Simulation summary

We ran HSE06 hybrid DFT on Mg5CrSi6O18 (Ima2) (far pair) and found that its shortest Cr–Cr distance is 4.766 angstrom.
When neutral Ge on the Mo site (site 2 of 3) in Nb₆Mo₅Ge (C2/m, no. 12) (24-atom supercell) is calculated with r²SCAN+SOC, the N(E) within ~0.4 eV of EF is 0.558 states/eV per atom.
We ran DFT (PBEsol) on the InAlTe₃ (010) surface (Cc, no. 9) (film thickness 12.9 Å) and found that its valence band maximum below the vacuum level is 5.01 eV.
We ran PBEsol+SOC on a neutral Mg vacancy (site 2 of 3) in Mg3Cd5S8 (R3m) (48-atom cell) (remark: doubtful: the moment doesn't fit the electron count, so bands are partly filled on this k-mesh) and found that its net spin magnetization integrated over the cell is 1.592 Bohr magnetons, its maximum spin magnetic moment on a single atom is 0.262 Bohr magnetons and its magnitude of the largest atomic orbital magnetic moment is 0.006 Bohr magnetons.